DFT results

ZnO, Ag_Zn–N_O pair, charge -1, spin 1/2, about C3v symmetry, nucleus: O with 4 Zn at 1.98 Å, 5.41 Å from the atom with the most spin by PBEsol on HSE06 geometries => ¹⁷O isotropic hyperfine coupling constant -2.77 MHz, ¹⁷O anisotropic HFCC A_aniso (A∥ = A_iso + 2A_aniso) -0.21 MHz, ¹⁷O quadrupolar coupling constant C_Q 0.16 MHz, integrated spin magnetization in the atom's Voronoi volume 0.002 electrons
an O vacancy with added 2 H near the interface of Hf0.5Zr0.5O2/SiO2 on Si(001), 0.1 Å into the amorphous SiO2 from interface 2, the first interface of SiO2 with Hf0.5Zr0.5O2 by TASK (remark: one site in one model; one charge is only metastable; the same calculation in HSE06 missed its lab check) => energy of the +2/0 charge transition level above the valence-band maximum of silicon -0.17 eV